First-principles data

1. Na/Ga₂AsP(110): r2SCAN with HSE06 band edges (remark: this method failed a lab check: a barrier's change between two contacts on one III–V crystal; this method failed a lab check: a barrier's change between two nitrides or other such compounds on Si or Ge) electron injection barrier 0.982 eV, hole injection barrier 0.826 eV
2. film of Pa-3 SrN₂O₆(110) on Fd-3m Ge(110), coincidence cell 2: r2SCAN+rVV10 ideal work of separation 0.561 J/m², minimum distance across the interface d_min 1.72 Å, interface dipole potential step ΔV -0.251 eV
3. film of Cmcm ZrSi₂(010) on Pnnm InS(100): r2SCAN+rVV10 minimum distance across the interface d_min 2.17 Å, interface dipole potential step ΔV -1.28 eV
4. Pm-3m HoTl(100) on Amm2 BaTiO3(100): r2SCAN+rVV10 minimum distance across the interface d_min 2.20 Å, interface dipole potential step ΔV -0.697 eV